We ran r²SCAN on r²SCAN+rVV10 geometries on a C atom (in C2CoNO3; bonded to O and Co; one of 2 alike) of the adsorbed product of the step Co(CO)3(NO) → Co(CO)2(NO)* + CO on α-cristobalite SiO2(101) surface with 4.9 single silanol groups per nm² (surface coverage 0.61 nm⁻²) (remark: the product may have lower forms) and found that its Bader charge on C in the ground state is 0.96 e, its Bader charge on C in the core-hole state, including the charge of the hole is 0.47 e, its extra electrons in the adsorbate's Bader volumes with the core hole relative to the ground state (overestimate of charge transfer) is 0.10 and its highest minus lowest initial-state C 1s core-level shift (CLS) among like atoms is 0.10 eV.
When a C atom (in C7H18NSi, which has no bond to the surface; bonded to 3 H and Si; C-Si 1.85 Å; one of 2 alike) of reacted trimethyl(pyrrolidino)silane (turned into C7H18NSi (with H from the slab, with no bond to the surface)) on TiO2(001) (anatase, hydroxylated, terminal OH at 4.7 nm⁻²) (surface coverage 0.78 nm⁻²) is calculated with r²SCAN on r²SCAN+rVV10 geometries (remark: the real surface's full reconstruction is left out; other products may be lower), the Bader charge on C in the ground state is -0.79 e, the Bader charge on C in the core-hole state, including the charge of the hole is -1.44 e and the extra electrons in the adsorbate's Bader volumes with the core hole relative to the ground state (overestimate of charge transfer) is 0.06.
When one carbon atom captured by a single vacancy in hexagonal rhenium [P6_3/mmc, no. 194] (C coordinated by 5 Re) is calculated with r²SCAN, the QTAIM atomic charge q(C) is -1.15 e and the QTAIM atomic basin volume of C is 9.2 Å3.
We ran r²SCAN on r²SCAN+rVV10 geometries on a C atom (in C5HF6O2; bonded to H and 2 C) of reacted hexafluoroacetylacetone (enol) (split into C5HF6O2 (on Ga and N) and H (on N)) on bare GaN(10-10) (coverage 1.01 per nm²) (remark: other products may be lower) and found that its Bader charge on C in the ground state is 0.09 e, its Bader charge on C in the core-hole state, including the charge of the hole is -1.17 e and its extra electrons in the adsorbate's Bader volumes with the core hole relative to the ground state (overestimate of charge transfer) is 0.26.
When C on Si's site next to Cl on C's site in 4H-SiC [P63mc] (4H polytype, charge +3, on the Si site with 4 C at 1.88 to 1.89 Å and the C site with 4 Si at 1.88 to 1.90 Å, atom: C with 3 C at 1.52 to 1.53 Å, part of the defect) is calculated with r²SCAN, the ground-state Bader charge of C is -0.01 e.
When a C atom (bonded to 3 H and N; one of 4 alike) of intact adsorbed Zr(NEtMe)4 on clean Ir(111) (surface coverage 0.63 nm⁻²) is calculated with r²SCAN on r²SCAN+rVV10 geometries, the Bader charge on C in the ground state is 0.28 e, the Bader charge on C in the core-hole state, including the charge of the hole is -0.79 e, the extra electrons in the adsorbate's Bader volumes with the core hole relative to the ground state (overestimate of charge transfer) is 0.51 and the highest minus lowest initial-state C 1s core-level shift (CLS) among like atoms is 0.38 eV.
We ran r²SCAN on r²SCAN+rVV10 geometries on a C atom (in C7H11NZr; bonded to 3 H and N; one of 2 alike) of the adsorbed product of the step O-H* + O-Zr(C5H5)(NMe2)2* → (O)2Zr(C5H5)(NMe2)* + HNMe2 (earlier: ZrCp(NMe2)3 binds at O-H and loses NMe2 as HNMe2) on hydroxylated hexagonal La2O3(0001), with 10.0 OH per nm² (coverage 0.83 per nm²) (remark: one of several forms of this termination; the surface is metastable, as it has a lower form; the product may have lower forms; a little less sure, as it converged slowly) and found that its Bader charge on C in the core-hole state, including the charge of the hole is -0.76 e and its extra electrons in the adsorbate's Bader volumes with the core hole relative to the ground state (overestimate of charge transfer) is 0.14.
When a C atom (in C2H5; bonded to 2 H and C, and to Ge of the surface) of reacted GaEt3 (split into C4H10ClGa (with Cl from the slab, on Cl) and C2H5 (on Ge)) on Si0.5Ge0.5(100)-2×1 with 1 ML of Cl (one on every dimer atom) (surface coverage 0.82 nm⁻²) is calculated with r²SCAN on r²SCAN+rVV10 geometries (remark: one random arrangement of the alloy; other products may be lower), the Bader charge on C in the ground state is -0.28 e, the Bader charge on C in the core-hole state, including the charge of the hole is -1.19 e and the extra electrons in the adsorbate's Bader volumes with the core hole relative to the ground state (overestimate of charge transfer) is 0.49.
We ran r²SCAN on r²SCAN+rVV10 geometries on a C atom (in C4H10Ga; bonded to 3 H and C; one of 2 alike) of the adsorbed product of the step O-H* + GaEt3 → O-GaEt2* + C2H6 on hydroxylated α-Al2O3(0001) termination with 15.3 μ-OH/nm² (surface coverage 0.73 nm⁻²) (remark: the product may have lower forms) and found that its Bader charge on C in the ground state is 0.02 e and its highest minus lowest initial-state C 1s core-level shift (CLS) among like atoms is 0.26 eV.
When a C atom (bonded to H and 2 C, and to Ru of the surface; one of 4 alike) of intact adsorbed (benzene)(1,3-cyclohexadiene)ruthenium on bare RuAl(110) (coverage 1.00 per nm²) is calculated with r²SCAN on r²SCAN+rVV10 geometries (remark: partly dissociated, with a bond stretched by over 18%; at best metastable, as a reacted form is lower), the Bader charge on C in the ground state is -0.12 e, the Bader charge on C in the core-hole state, including the charge of the hole is -1.19 e, the extra electrons in the adsorbate's Bader volumes with the core hole relative to the ground state (overestimate of charge transfer) is 0.89 and the highest minus lowest initial-state C 1s core-level shift (CLS) among like atoms is 0.49 eV.
When one C atom captured by the N monovacancy in orthorhombic molybdenum mononitride [Pnma, no. 62] (C coordinated by 6 Mo) is calculated with r²SCAN, the QTAIM atomic charge q(C) is -1.37 e and the QTAIM atomic basin volume of C is 9.2 Å3.
We ran r²SCAN on r²SCAN+rVV10 geometries on a C atom (bonded to 2 H, C and Zn; C-C 1.53 Å, C-Zn 1.99 Å) of intact adsorbed ZnEt2 on bare (10-10) β-Si3N4 (surface coverage 0.76 nm⁻²) (remark: at best metastable, as a reacted form is lower) and found that its Bader charge on C in the ground state is -0.23 e, its Bader charge on C in the core-hole state, including the charge of the hole is -1.13 e and its extra electrons in the adsorbate's Bader volumes with the core hole relative to the ground state (overestimate of charge transfer) is 0.20.
When a C atom (in C6H15InN; bonded to 3 H and N; one of 2 alike) of the adsorbed product of the step O-H* + InMe2(dmp) → O-InMe(dmp)* + CH4 (dmp = 3-dimethylaminopropyl) on ZnO(0001) (wurtzite, hydroxylated, 5.6 bridging OH/nm²) (surface coverage 0.92 nm⁻²) is calculated with r²SCAN on r²SCAN+rVV10 geometries (remark: the slab has an unscreened polarization field; the product may have lower forms), the Bader charge on C in the ground state is 0.33 e, the Bader charge on C in the core-hole state, including the charge of the hole is -0.77 e and the extra electrons in the adsorbate's Bader volumes with the core hole relative to the ground state (overestimate of charge transfer) is 0.11.
When a C atom (bonded to 3 H and N, and to W of the surface) of intact adsorbed Ta(NMe2)5 on clean W(110) (surface coverage 0.88 nm⁻²) is calculated with r²SCAN on r²SCAN+rVV10 geometries (remark: partly dissociated, with a bond stretched by over 18%; at best metastable, as a reacted form is lower), the Bader charge on C in the ground state is 0.23 e, the Bader charge on C in the core-hole state, including the charge of the hole is -0.84 e and the extra electrons in the adsorbate's Bader volumes with the core hole relative to the ground state (overestimate of charge transfer) is 0.64.
We ran r²SCAN on r²SCAN+rVV10 geometries on a C atom (bonded to H, 2 C and Co; one of 5 alike) of intact adsorbed CoCp(CO)2 on bare, unpassivated (-111) surface of the monoclinic polymorph of HfO2 (surface coverage 0.76 nm⁻²) and found that its Bader charge on C in the ground state is -0.15 e, its Bader charge on C in the core-hole state, including the charge of the hole is -1.23 e, its extra electrons in the adsorbate's Bader volumes with the core hole relative to the ground state (overestimate of charge transfer) is 0.20 and its highest minus lowest initial-state C 1s core-level shift (CLS) among like atoms is 0.14 eV.
We ran r²SCAN on r²SCAN+rVV10 geometries on a C atom (bonded to 2 H, O and C) of intact adsorbed EtOH on bare zinc-blende ZnS(110) (coverage 0.82 per nm²) and found that its Bader charge on C in the ground state is 0.40 e, its Bader charge on C in the core-hole state, including the charge of the hole is -0.60 e and its extra electrons in the adsorbate's Bader volumes with the core hole relative to the ground state (overestimate of charge transfer) is 0.13.